| Compound | Symmetry | Theory | Lowest ω_opt(Γ) (< 0 if imaginary) [cm^-1] | Direction-averaged lattice contribution to the thermal conductivity at room temperature [W/(m·K)] | Mean κ_lat of the monoisotopic crystal at room temperature [W/(m·K)] |
|---|---|---|---|---|---|
| CaGa2Se2Te2 | Cccm | r2SCAN | 35.27 | 0.877 | 0.887 |